Task: estimate the HSE06 result for Li3CuI4 (Amm2).
Answer: cell volume per atom 31.5 Å3/atom

Q: What does PET-OMat-S+D3(BJ) (machine-learned potential) give for Ba3ZrTi2O9 (Amm2) (biaxially strained by +0.5% in the (001) plane)?
A: The cell volume per atom is 13.7 Å3/atom.

Q: What does PBEsol give for InPb2 (I4/mmm)?
A: The cell volume per atom is 28.7 Å3/atom.

Q: What does BEEF-vdW give for Pd5InSb (P4/mmm)?
A: The cell volume per atom is 18.2 Å3/atom.